reduced-density amorphous InGaZnO$_{4}$ (ρ = 5.24 g cm⁻³), O atom (bonded to 1 In, 2 Ga and 1 Zn; to 1 In, 1 Ga and 1 Zn without the defect; 3.36 Å from the defect) at an O vacancy holding one H (charge -1; as H on metal; the missing O was bonded to 1 In, 2 Ga and 1 Zn; nearest metals Zn at 1.6 Å, In at 2.0 Å, Ga at 2.3 Å, In at 3.2 Å and Ga at 3.4 Å)
functional: HSE06 on r2SCAN geometries
remark: such values missed their lab check; a learned potential made the glass; it may ionize in a larger cell; metals trap two of the electrons, and in HSE06 such forms are almost never as stable as charge +1
¹⁷O C_Q: -2.49 MHz